Relaxed structures from a DFT study of an O vacancy near the interface of SiO2 on the polar faces of Al0.25Ga0.75N

They can include metastable forms and reference structures, such as a clean host or a free molecule. Learned potentials proposed many of the starting structures, and made any amorphous part.

A periodic cell (Al20Ga59H6N75O72Si33, charge +2), relaxed in HSE06:
265
Lattice="11.4786 0 0 -0.4415 11.4701 0 0.8757 -0.6175 24.9292" pbc="T T T"
N 8.505 7.192 0.5
N 2.308 8.842 0.469
N 4.634 11.074 0.616
N 9.413 4.161 0.722
N 3.304 5.72 0.749
N 0.171 6.446 0.745
N 5.432 7.94 0.71
N 6.249 4.898 0.776
N 1.891 0.415 0.9
N 7.235 1.909 0.907
N 1.042 3.394 0.893
N 10.766 9.574 0.874
N 7.794 10.328 0.865
N 10.379 1.136 0.963
N 4.143 2.699 0.991
Ga 10.303 7.721 1.247
Ga 4.102 9.308 1.228
Ga 3.754 0.851 1.339
Ga 8.038 5.417 1.262
Ga 1.933 7.039 1.286
Ga 7.227 8.52 1.321
Al 1.065 10.066 1.308
Ga 6.801 0.088 1.375
Ga 9.023 2.397 1.438
Ga 11.163 4.701 1.373
Al 5.028 6.181 1.395
Al 0.599 1.653 1.49
Ga 5.919 3.176 1.528
Ga 2.797 3.978 1.454
Al 9.493 10.861 1.466
N 10.28 7.729 3.233
N 4.112 9.234 3.24
N 1.107 9.99 3.234
N 6.781 0.093 3.336
N 3.731 0.857 3.318
N 11.176 4.693 3.328
N 8.042 5.454 3.263
N 5.013 6.226 3.3
N 1.98 7.021 3.278
N 7.165 8.492 3.276
N 9.449 10.804 3.347
N 0.631 1.644 3.363
N 8.984 2.406 3.393
N 5.918 3.207 3.446
N 2.814 4 3.397
Ga 1.959 0.332 3.901
Ga 9.393 4.215 3.943
Al 6.324 4.983 3.93
Al 3.268 5.759 3.92
Ga 0.174 6.493 3.88
Ga 8.517 7.229 3.897
Al 5.426 7.997 3.877
Al 2.393 8.764 3.897
Ga 10.787 9.506 3.877
Ga 7.665 10.277 3.933
Ga 4.577 11.021 3.933
Ga 10.332 1.127 3.963
Ga 7.217 1.876 3.991
Ga 4.13 2.654 3.963
Ga 1.039 3.437 3.97
N 6.324 4.977 5.834
N 3.236 5.766 5.829
N 5.413 8.036 5.8
N 2.409 8.747 5.83
N 10.773 9.519 5.838
N 1.946 0.348 5.866
N 10.329 1.117 5.93
N 7.201 1.843 5.946
N 4.123 2.642 5.915
N 1.004 3.438 5.922
N 9.439 4.213 5.909
N 0.191 6.463 5.863
N 8.522 7.251 5.856
N 7.629 10.312 5.907
N 4.598 11.01 5.909
Ga 2.805 3.969 6.447
Al 11.189 4.712 6.437
Al 1.933 6.995 6.43
Al 6.76 0.084 6.489
Ga 3.711 0.836 6.509
Ga 0.635 1.618 6.5
Ga 8.983 2.401 6.48
Ga 5.897 3.195 6.494
Ga 8.072 5.477 6.511
Ga 5.013 6.256 6.503
Ga 10.298 7.744 6.454
Ga 7.173 8.504 6.498
Al 4.14 9.261 6.474
Ga 1.061 10.03 6.458
Ga 9.432 10.775 6.469
N 11.188 4.689 8.325
N 1.933 6.976 8.344
N 6.748 0.101 8.393
N 2.841 3.932 8.389
N 10.258 7.767 8.406
N 4.168 9.241 8.403
N 1.056 10.094 8.419
N 9.434 10.769 8.446
N 3.683 0.871 8.491
N 0.664 1.571 8.533
N 8.978 2.381 8.459
N 5.864 3.227 8.465
N 8.026 5.452 8.474
N 5.064 6.246 8.505
N 7.127 8.474 8.472
Ga 10.314 1.091 8.94
Ga 0.121 6.491 8.921
Ga 7.161 1.888 9.003
Al 4.117 2.674 8.963
Ga 1.067 3.455 8.959
Ga 9.422 4.216 8.964
Ga 3.283 5.704 9.031
Ga 2.362 8.783 8.962
Ga 7.621 10.268 8.991
Al 1.99 0.309 9.084
Al 6.317 4.957 9.143
Ga 8.502 7.241 9.12
Ga 10.8 9.505 9.075
Ga 4.577 11.029 9.087
Al 5.411 8.005 9.154
N 4.09 2.72 10.808
N 0.142 6.513 10.85
N 1.031 3.387 10.906
N 9.454 4.132 10.895
N 2.273 8.748 10.883
N 7.655 10.285 10.914
N 7.247 1.896 10.987
N 3.196 5.75 11.023
N 10.794 9.546 11.046
N 1.978 0.377 11.096
N 10.328 1.145 11.057
N 6.316 4.926 11.12
N 8.506 7.223 11.081
N 5.319 8.075 11.13
N 4.572 11.017 11.121
Al 0.633 1.637 11.18
Al 8.986 2.41 11.222
Al 1.865 6.998 11.156
Ga 9.415 10.777 11.35
Ga 11.227 4.717 11.447
Ga 3.82 0.993 11.547
Ga 5.82 3.088 11.581
Ga 2.772 3.932 11.65
Ga 6.834 0.105 11.679
Ga 8.151 5.398 11.701
Ga 10.308 7.734 11.741
Ga 7.175 8.533 11.69
Al 3.892 9.304 11.657
Ga 4.964 6.235 11.801
Ga 1.036 10.081 11.931
O 5.161 1.881 13.024
O 2.718 9.539 13.129
H 2.784 3.754 13.167
O 11.454 5.024 13.198
O 7.628 0.125 13.322
H 10.491 7.76 13.275
O 8.746 4.982 13.371
O 7.379 8.925 13.456
O 4.989 6.13 13.629
O 0.151 10.628 13.6
Si 10.166 4.839 14.122
Si 7.581 10.315 14.229
Si 5.273 2.264 14.619
O 9.177 10.512 14.614
O 10.268 3.301 14.7
O 6.408 3.444 14.671
Si 3.048 9.296 14.72
O 4.254 10.335 14.827
O 3.442 7.772 14.935
Si 10.712 10.923 14.859
Si 4.235 6.361 15.031
O 3.805 2.704 15.095
O 3.079 5.229 15.244
O 10.271 5.979 15.289
O 11.307 0.953 15.425
O 1.263 3.178 15.5
O 5.755 1.088 15.601
O 6.707 10.33 15.592
Si 11.269 2.567 15.741
Si 2.76 3.732 15.77
O 1.9 9.621 15.824
O 7.81 5.502 15.889
Si 5.266 10.977 15.894
Si 7.155 4.001 16.005
Si 9.092 6.45 16.266
O 8.914 8.095 16.293
O 10.947 9.869 16.338
O 5.189 6.455 16.367
O 8.217 2.917 16.543
O 5.996 4.119 17.128
Si 9.478 9.342 17.147
O 10.698 2.819 17.246
Si 1.014 9.456 17.152
O 4.661 10.613 17.335
O 2.958 3.719 17.351
O 8.5 10.577 17.429
Si 5.657 5.604 17.691
Si 9.177 2.803 17.848
O 9.52 6.145 17.782
O 1.029 7.989 17.839
O 1.298 10.613 18.23
O 6.986 6.064 18.537
O 8.969 1.419 18.625
O 10.11 9.007 18.59
Si 3.1 4.567 18.702
O 4.421 5.506 18.709
Si 8.416 -0.074 18.765
O 1.831 5.569 18.826
Si 5.289 -0.432 18.892
O 8.756 3.979 18.888
Si 8.509 5.584 18.912
O 6.847 -0.064 18.98
O 4.435 0.916 19.157
Si 1.378 7.069 19.201
Si 1.615 -0.37 19.809
O 3.266 3.42 19.811
O 4.429 9.756 19.799
O 2.622 7.81 19.903
O 2.055 1.156 20.049
Si 9.944 9.784 20.038
O 8.583 10.623 20.039
Si 3.529 1.864 20.132
O 11.596 6.881 20.217
O 11.123 10.857 20.229
O 8.981 6.236 20.298
Si 3.249 9.078 20.692
O 2.082 10.193 20.768
Si 10.195 7.025 21.022
O 9.912 8.614 21.115
O 4.322 1.929 21.529
O 5.79 -0.218 22.108
O 3.612 8.612 22.2
Si 5.242 1.193 22.619
O 10.125 6.484 22.568
O 5.378 4.23 23.247
O 6.133 8.661 23.198
O 11.486 4.298 23.319
O 1.558 7.319 23.285
O 10.218 1.93 23.418
O 6.438 1.967 23.393
O 8.797 4.124 23.424
O 2.774 4.713 23.374
O 7.413 6.285 23.41
O 1.561 0.876 23.543
Ga 6.033 10.405 23.542
O 8.221 -0.549 23.595
O 4.682 6.633 23.579
Si 2.718 8.374 23.561
O 8.758 8.35 23.561
O 10.353 10.355 23.634
Ga 7.032 3.734 23.75
Ga 1.212 5.574 23.718
Si 8.972 6.765 23.684
O 2.069 9.876 23.679
O 4.138 0.682 23.767
Si 10.223 3.473 23.831
Ga 11.293 0.597 23.906
Si 4.222 5.093 23.874
Si 6.159 7.254 23.861
Si 8.881 9.868 24.022
Si 2.739 -0.047 24.071
H 8.08 1.264 24.812
H 1.943 2.754 24.799
H 11.584 9.06 24.784
H 5.113 2.117 24.907

A periodic cell (Al20Ga59H6N75O72Si33, charge +1, net moment 1 μB), relaxed in HSE06:
265
Lattice="11.4786 0 0 -0.4415 11.4701 0 0.8757 -0.6175 24.9292" pbc="T T T"
N 8.497 7.18 0.502
N 2.304 8.84 0.464
N 4.628 11.067 0.606
N 9.406 4.16 0.705
N 3.297 5.719 0.738
N 0.165 6.448 0.728
N 5.424 7.936 0.706
N 6.242 4.895 0.763
N 1.887 0.417 0.887
N 7.228 1.908 0.89
N 1.037 3.396 0.871
N 10.759 9.567 0.863
N 7.787 10.325 0.867
N 10.374 1.137 0.951
N 4.137 2.697 0.97
Ga 10.297 7.716 1.242
Ga 4.097 9.304 1.225
Ga 3.75 0.85 1.324
Ga 8.031 5.41 1.259
Ga 1.925 7.037 1.278
Ga 7.223 8.515 1.315
Al 1.058 10.067 1.291
Ga 6.797 0.087 1.363
Ga 9.016 2.397 1.422
Ga 2.791 3.976 1.437
Ga 11.157 4.701 1.353
Al 5.022 6.176 1.386
Al 0.596 1.656 1.471
Ga 5.912 3.174 1.514
Al 9.491 10.859 1.45
N 10.278 7.727 3.226
N 4.111 9.234 3.232
N 1.106 9.989 3.214
N 6.779 0.095 3.319
N 3.731 0.86 3.301
N 0.63 1.649 3.338
N 11.173 4.696 3.303
N 8.04 5.455 3.254
N 5.011 6.225 3.289
N 1.976 7.02 3.268
N 7.164 8.49 3.269
N 9.449 10.801 3.327
N 8.979 2.411 3.37
N 5.914 3.211 3.429
N 2.812 4.003 3.375
Ga 1.955 0.333 3.879
Ga 10.328 1.129 3.936
Ga 4.125 2.66 3.949
Ga 9.395 4.217 3.932
Al 6.324 4.983 3.923
Al 3.266 5.757 3.911
Ga 0.169 6.489 3.876
Ga 8.517 7.228 3.895
Al 5.427 7.995 3.866
Al 2.389 8.765 3.886
Ga 10.787 9.507 3.865
Ga 7.665 10.279 3.919
Ga 4.578 11.025 3.92
Ga 7.215 1.879 3.976
Ga 1.034 3.443 3.95
N 1.943 0.348 5.832
N 6.33 4.982 5.823
N 3.237 5.764 5.817
N 5.42 8.035 5.783
N 2.409 8.747 5.819
N 10.779 9.521 5.821
N 10.323 1.12 5.882
N 7.199 1.848 5.92
N 4.119 2.655 5.894
N 0.999 3.45 5.888
N 9.444 4.22 5.888
N 0.19 6.46 5.858
N 8.527 7.254 5.854
N 7.63 10.316 5.887
N 4.603 11.016 5.892
Ga 2.787 3.967 6.446
Al 11.19 4.706 6.447
Al 1.933 6.99 6.417
Al 4.148 9.263 6.445
Ga 1.062 10.039 6.449
Ga 9.437 10.787 6.449
Al 6.768 0.093 6.479
Ga 3.705 0.847 6.475
Ga 0.624 1.628 6.469
Ga 8.987 2.404 6.46
Ga 5.899 3.197 6.478
Ga 8.082 5.474 6.511
Ga 5.015 6.257 6.492
Ga 10.307 7.751 6.452
Ga 7.178 8.513 6.489
N 11.19 4.678 8.339
N 1.936 6.969 8.327
N 6.762 0.115 8.385
N 3.678 0.89 8.438
N 0.654 1.583 8.429
N 8.984 2.39 8.402
N 5.869 3.237 8.442
N 2.817 3.927 8.386
N 10.279 7.779 8.407
N 4.187 9.241 8.365
N 1.073 10.101 8.422
N 9.446 10.777 8.403
N 8.04 5.453 8.475
N 5.067 6.255 8.492
N 7.138 8.488 8.463
Al 4.119 2.683 8.93
Ga 0.125 6.477 8.924
Ga 2.39 8.77 8.9
Al 1.966 0.372 9.041
Ga 10.325 1.106 8.959
Ga 7.195 1.917 8.994
Ga 1.044 3.403 9.018
Ga 9.425 4.188 8.992
Ga 3.285 5.691 9.016
Ga 7.656 10.287 8.985
Ga 4.563 11.046 9.021
Al 6.32 4.961 9.126
Ga 8.518 7.252 9.097
Al 5.426 8.013 9.14
Ga 10.792 9.537 9.064
N 4.09 2.731 10.768
N 2.368 8.696 10.838
N 10.304 1.127 10.919
N 9.446 4.115 10.93
N 0.16 6.503 10.853
N 7.689 10.3 10.91
N 1.996 0.394 11
N 7.253 1.925 10.976
N 0.999 3.323 10.967
N 3.209 5.73 11.004
N 8.537 7.252 11.046
N 4.541 11.029 11.026
N 6.314 4.938 11.091
Al 1.886 6.963 11.149
N 5.346 8.085 11.139
N 10.839 9.584 11.077
Al 9.012 2.381 11.38
Ga 6.792 0.113 11.517
Ga 3.808 1.009 11.501
Al 0.583 1.565 11.537
Ga 11.223 4.694 11.498
Ga 9.43 10.809 11.49
Ga 5.807 3.099 11.573
Ga 2.758 3.906 11.636
Ga 8.147 5.424 11.646
Al 3.944 9.335 11.645
Ga 1.195 10.05 11.568
Ga 10.338 7.74 11.737
Ga 7.212 8.547 11.671
Ga 4.969 6.225 11.795
O 5.052 1.985 13.021
O 2.66 9.742 13.095
O 11.767 1.019 13.183
H 2.796 3.786 13.158
O 11.373 5.156 13.236
O 7.056 0.073 13.287
H 10.514 7.845 13.262
O 8.674 5.207 13.355
O 7.492 8.976 13.434
O 4.978 6.046 13.619
O 9.116 11.043 13.753
Si 10.393 0.998 14
Si 7.488 10.449 14.047
Si 10.066 5.19 14.156
Si 5.174 2.275 14.635
O 3.277 7.706 14.609
Si 2.994 9.281 14.672
O 6.364 3.403 14.756
O 4.379 10.064 14.883
O 10.112 3.827 15.034
Si 4.133 6.365 14.955
O 3.704 2.726 15.132
O 2.987 5.239 15.225
O 10.107 6.436 15.206
O 10.657 1.404 15.525
O 5.574 1.02 15.553
O 6.889 10.499 15.551
O 1.131 3.262 15.656
Si 2.672 3.766 15.813
O 1.884 9.543 15.813
O 7.736 5.571 15.874
Si 5.338 10.925 15.859
Si 11.06 2.947 15.982
Si 7.087 4.07 16.057
O 5.032 6.582 16.325
Si 8.939 6.625 16.293
O 8.665 8.23 16.488
O 10.927 9.635 16.633
O 8.109 3.008 16.715
O 5.891 4.268 17.127
Si 0.972 9.381 17.165
Si 9.481 9.362 17.335
O 4.851 10.563 17.342
O 2.933 3.796 17.38
O 10.584 3.119 17.52
O 8.61 10.708 17.592
Si 5.561 5.763 17.659
O 9.435 6.142 17.75
O 1.078 7.927 17.913
Si 9.039 2.966 18.052
O 1.429 10.531 18.228
O 6.894 6.262 18.484
Si 3.104 4.602 18.749
O 4.358 5.631 18.713
O 8.897 1.564 18.809
O 9.874 8.892 18.834
Si 5.365 -0.467 18.901
Si 8.473 0.018 18.915
Si 8.397 5.756 18.933
O 1.803 5.531 18.989
O 6.9 -0.08 19.118
O 4.489 0.883 19.118
O 8.537 4.14 19.059
Si 1.372 7.061 19.284
Si 1.682 -0.387 19.757
O 3.383 3.416 19.792
O 4.451 9.722 19.791
O 2.1 1.16 19.963
O 2.604 7.8 20.016
Si 3.581 1.842 20.079
Si 9.944 9.828 20.168
O 8.656 10.78 20.228
O 11.188 10.845 20.17
O 8.889 6.471 20.285
O 11.558 6.899 20.268
Si 3.269 9.094 20.718
O 2.142 10.248 20.799
Si 10.165 7.119 21.053
O 10.004 8.71 21.31
O 4.336 1.889 21.5
O 5.799 -0.242 22.103
O 3.639 8.655 22.241
Si 5.245 1.169 22.602
O 10.084 6.464 22.562
O 5.364 4.215 23.24
O 6.145 8.646 23.187
O 11.478 4.296 23.308
O 1.565 7.316 23.27
O 10.214 1.927 23.403
O 6.432 1.954 23.382
O 8.786 4.111 23.411
O 2.765 4.706 23.365
O 7.398 6.263 23.415
O 1.555 0.877 23.533
Ga 6.029 10.385 23.538
O 8.214 -0.558 23.6
O 4.677 6.625 23.568
O 8.734 8.334 23.593
Si 2.712 8.38 23.564
O 4.134 0.662 23.747
Ga 7.022 3.725 23.737
Ga 1.205 5.575 23.699
Si 8.955 6.748 23.69
O 2.029 9.866 23.694
O 10.345 10.349 23.652
Si 10.216 3.47 23.816
Ga 11.286 0.595 23.896
Si 4.213 5.086 23.864
Si 6.152 7.244 23.858
Si 8.873 9.858 24.026
Si 2.728 -0.052 24.056
H 8.069 1.26 24.795
H 1.939 2.758 24.777
H 11.579 9.051 24.774
H 5.11 2.114 24.886

A periodic cell (Al20Ga59H6N75O72Si33, charge -2), relaxed in HSE06:
265
Lattice="11.4786 0 0 -0.4415 11.4701 0 0.8757 -0.6175 24.9292" pbc="T T T"
N 2.275 8.841 0.418
N 8.467 7.186 0.484
N 4.592 11.058 0.569
N 9.371 4.159 0.654
N 6.214 4.891 0.717
N 3.27 5.714 0.689
N 0.132 6.445 0.672
N 5.4 7.928 0.664
N 1.845 0.41 0.843
N 7.19 1.904 0.843
N 1.004 3.392 0.821
N 10.727 9.563 0.812
N 7.75 10.32 0.817
N 10.34 1.139 0.904
N 4.102 2.695 0.933
Ga 7.999 5.408 1.238
Ga 1.892 7.029 1.242
Ga 10.268 7.713 1.218
Ga 4.066 9.294 1.201
Ga 6.761 0.086 1.336
Ga 3.711 0.847 1.297
Ga 11.124 4.698 1.315
Ga 7.189 8.513 1.299
Al 1.021 10.062 1.263
Al 0.56 1.656 1.44
Ga 8.976 2.396 1.384
Ga 2.756 3.973 1.408
Al 4.991 6.169 1.357
Al 9.456 10.855 1.407
Ga 5.876 3.171 1.484
N 11.13 4.691 3.248
N 7.994 5.447 3.211
N 4.971 6.215 3.247
N 1.937 7.01 3.213
N 10.236 7.717 3.179
N 7.12 8.483 3.23
N 4.07 9.224 3.184
N 1.065 9.981 3.164
N 6.733 0.091 3.271
N 3.689 0.855 3.255
N 0.59 1.648 3.291
N 8.931 2.409 3.314
N 2.771 3.999 3.33
N 9.403 10.795 3.269
N 5.87 3.208 3.385
Al 5.383 7.985 3.848
Ga 10.741 9.501 3.834
Ga 1.911 0.326 3.856
Ga 10.281 1.126 3.897
Ga 4.083 2.655 3.934
Ga 0.992 3.442 3.927
Ga 9.354 4.211 3.906
Al 6.281 4.974 3.91
Al 3.224 5.749 3.89
Ga 0.129 6.48 3.854
Ga 8.474 7.219 3.874
Al 2.345 8.755 3.855
Ga 7.619 10.276 3.893
Ga 4.532 11.019 3.901
Ga 7.169 1.876 3.951
N 5.366 8.019 5.743
N 1.889 0.337 5.782
N 10.263 1.118 5.812
N 0.953 3.452 5.844
N 9.398 4.216 5.836
N 6.28 4.966 5.794
N 3.19 5.753 5.778
N 0.146 6.449 5.805
N 8.473 7.237 5.807
N 2.359 8.733 5.756
N 10.721 9.509 5.76
N 7.568 10.309 5.828
N 4.547 11.005 5.847
N 7.142 1.84 5.872
N 4.069 2.647 5.859
Ga 0.562 1.623 6.433
Ga 8.933 2.4 6.439
Ga 2.74 3.961 6.45
Al 11.137 4.701 6.438
Al 1.887 6.985 6.405
Ga 10.257 7.738 6.429
Al 4.088 9.246 6.429
Ga 1.006 10.018 6.427
Ga 9.379 10.783 6.411
Al 6.713 0.087 6.462
Ga 3.645 0.837 6.469
Ga 5.849 3.183 6.491
Ga 8.034 5.457 6.509
Ga 4.963 6.241 6.495
Ga 7.127 8.504 6.468
N 6.698 0.114 8.34
N 0.573 1.588 8.346
N 8.917 2.395 8.343
N 11.125 4.67 8.309
N 1.885 6.96 8.28
N 10.221 7.748 8.344
N 4.126 9.218 8.315
N 0.995 10.073 8.347
N 9.366 10.777 8.316
N 3.609 0.875 8.406
N 5.815 3.219 8.435
N 2.775 3.919 8.374
N 7.984 5.425 8.448
N 7.087 8.473 8.408
N 5.009 6.229 8.468
Ga 10.243 1.1 8.933
Al 4.066 2.666 8.948
Ga 0.085 6.474 8.918
Al 1.848 0.339 9.006
Ga 7.168 1.901 9.031
Ga 0.984 3.393 8.996
Ga 9.369 4.154 9.032
Ga 3.213 5.7 9.045
Ga 2.314 8.775 8.969
Ga 10.705 9.532 9.047
Ga 7.596 10.282 8.963
Ga 4.505 11.01 8.993
Al 6.27 4.946 9.142
Ga 8.468 7.231 9.074
Al 5.374 7.997 9.118
N 10.228 1.122 10.823
N 4.061 2.676 10.797
N 0.12 6.505 10.825
N 2.357 8.67 10.835
N 1.839 0.45 10.854
N 0.945 3.362 10.917
N 10.6 9.536 10.934
N 7.569 10.309 10.862
N 7.23 1.905 10.972
N 9.392 4.089 10.954
N 3.152 5.706 11.029
N 8.464 7.205 10.998
N 4.449 10.988 10.972
N 6.269 4.923 11.098
N 5.352 8.036 11.059
Ga 3.598 0.891 11.247
Al 1.839 7 11.21
Al 0.5 1.583 11.445
Ga 6.68 0.112 11.494
Ga 11.171 4.712 11.486
Ga 9.333 10.82 11.457
Al 9.002 2.338 11.629
Ga 5.792 3.073 11.595
Ga 2.703 3.866 11.637
Ga 7.179 8.538 11.619
Al 3.921 9.227 11.641
Ga 8.12 5.407 11.671
Ga 10.26 7.776 11.657
Ga 4.928 6.233 11.791
Ga 0.881 10.048 12.17
O 11.637 1.276 13.11
O 5.295 2.192 13.145
H 2.742 3.721 13.164
O 11.39 5.192 13.225
H 10.401 7.78 13.185
O 6.826 -0.111 13.264
O 3.33 9.074 13.279
O 8.697 5.276 13.398
O 7.556 8.941 13.377
O 9.455 -0.311 13.554
O 4.956 6.201 13.642
Si 10.134 1.315 13.721
Si 7.495 10.437 13.943
Si 10.107 5.305 14.17
Si 5.357 2.369 14.73
Si 3.256 9.157 14.878
O 6.459 3.56 14.974
Si 4.321 6.296 15.114
O 3.847 2.683 15.236
O 10.239 4.07 15.21
O 3.111 5.199 15.243
O 10.135 6.594 15.194
O 4.308 10.321 15.201
O 10.495 1.549 15.316
O 3.653 7.716 15.445
O 7.017 10.492 15.501
O 1.236 3.192 15.615
O 5.868 1.147 15.656
Si 2.76 3.723 15.807
O 1.885 9.459 15.755
Si 11.131 2.936 15.899
Si 5.534 11.036 15.927
O 7.927 5.506 16.098
Si 7.287 4.005 16.272
O 5.362 6.199 16.391
Si 9.066 6.656 16.38
O 8.674 8.233 16.616
O 10.937 9.662 16.717
O 8.335 2.896 16.796
Si 1.019 9.375 17.115
O 3.005 3.804 17.391
Si 9.499 9.378 17.422
O 10.816 2.979 17.51
O 6.224 4.071 17.507
O 5.281 10.672 17.478
Si 5.793 5.593 17.833
O 9.652 6.221 17.831
O 8.601 10.699 17.752
O 1.106 7.949 17.946
Si 9.301 2.897 18.1
O 1.529 10.531 18.171
Si 3.204 4.61 18.746
O 7.089 6.197 18.659
O 4.508 5.578 18.8
O 9.914 8.877 18.914
Si 5.561 -0.39 19.012
O 9.137 1.554 18.966
O 1.93 5.573 18.977
Si 8.633 5.732 18.991
Si 8.591 0.049 19.097
O 4.583 0.903 19.149
O 8.858 4.126 19.08
Si 1.486 7.091 19.282
O 7.033 0.085 19.442
Si 1.78 -0.383 19.684
O 3.425 3.428 19.811
O 4.6 9.758 19.832
O 2.158 1.174 19.893
O 2.737 7.845 19.975
Si 3.629 1.856 20.062
O 11.3 10.837 20.139
Si 10.069 9.812 20.227
O 11.734 6.883 20.347
O 9.084 6.433 20.37
O 8.788 10.762 20.384
Si 3.378 9.135 20.701
O 2.255 10.292 20.749
Si 10.34 7.113 21.121
O 10.213 8.705 21.374
O 4.328 1.899 21.513
O 5.758 -0.255 22.11
O 3.665 8.68 22.244
Si 5.227 1.163 22.603
O 10.191 6.481 22.645
O 6.162 8.632 23.145
O 5.346 4.199 23.201
O 1.572 7.31 23.212
O 8.768 4.099 23.344
O 11.483 4.253 23.265
O 2.75 4.718 23.311
O 6.423 1.944 23.369
O 10.183 1.92 23.351
O 7.417 6.265 23.38
O 1.527 0.875 23.478
O 4.688 6.609 23.516
O 8.736 8.341 23.528
Si 2.696 8.39 23.53
Ga 5.999 10.363 23.531
O 8.181 -0.561 23.555
O 1.993 9.869 23.635
O 10.312 10.361 23.616
O 4.101 0.667 23.735
Ga 7.008 3.723 23.709
Ga 1.178 5.573 23.655
Si 8.968 6.762 23.679
Si 10.193 3.462 23.771
Si 4.198 5.081 23.821
Si 6.156 7.232 23.822
Ga 11.261 0.601 23.862
Si 2.693 -0.054 24.02
Si 8.842 9.862 23.985
H 1.908 2.755 24.728
H 11.549 9.041 24.723
H 8.023 1.255 24.75
H 5.072 2.118 24.852
